crystal, system, functional, remark, isotropic ²⁷Al HFCC [MHz], ²⁷Al anisotropic hyperfine constant b (A∥ = a + 2b) [MHz]
2H-aluminum nitride, "silicon-oxygen pair (Si_Al–O_N), charge -1, spin 1/2, about Cs symmetry, nucleus: Al with 1 O at 1.82 Å and 3 N at 1.90 to 1.98 Å, 2.87 Å from the atom with the most spin, mean of 2 alike", DD-PBE0 on HSE06 geometries, the isotropic part lacks core polarization, 77.6, 10.6
alpha-alumina, "hafnium-fluorine pair (Hf_Al–F_O), charge -1, spin 1/2, about C1 symmetry, nucleus: Al with 1 F at 1.76 Å and 5 O at 1.93 to 2.01 Å, 3.01 Å from the atom with the most spin", PBEsol on HSE06 geometries, the isotropic part lacks core polarization, 75.2, 5.96